When MgZnS2 (space group #160) (-3% equibiaxial strain in (0001)) is calculated with DFT (PBEsol), the atomic volume is 20.0 A^3/atom.
We ran PET-OMat-S (machine-learned potential) on RbNaAsH (space group P3m1) and found that its atomic volume is 27.6 A^3/atom.
When Ga4Se2Te3S (space group #1) is calculated with BEEF-vdW, the atomic volume is 29.7 A^3/atom.
When ZrAu3 (space group P63/mmc) is calculated with r2SCAN+SOC, the atomic volume is 18.3 A^3/atom.